* amorphous SiO2 with 4.1 OH per nm², etch step (*O)3SiF + PF5(g) → (*O)2SiF2 + *OPF4 (PF5 breaking the Si-O back bond), at the Si that starts bonded to F at 1.56, O at 1.61, O at 1.62 and O at 1.63 Å, whose 1.61 Å bond breaks, 1.45 nm² cell: r2SCAN+rVV10 (remark: one patch of a glass that a learned potential made; one site of one small amorphous model; the surface is metastable, as it has a lower form) new Si-F bond length in the product 1.56 angstrom, new O-P bond length in the product 1.56 angstrom